DFT (r2SCAN) gives an O atom (bonded to 1 In and 2 Zn; 3.31 Å from the defect) at an O vacancy (charge +2; the missing O was bonded to 1 In and 2 Zn; nearest metals In at 2.3 Å, Zn at 2.5 Å, Zn at 2.8 Å, Ga at 3.2 Å and Ga at 3.4 Å) in amorphous InGaZnO4 with a low mass density of 4.75 g cm⁻³ (remark: such values missed their lab check; a learned potential made the glass) a quadrupole coupling C_Q of ¹⁷O of 4.83 MHz and a field-gradient asymmetry η of 0.78.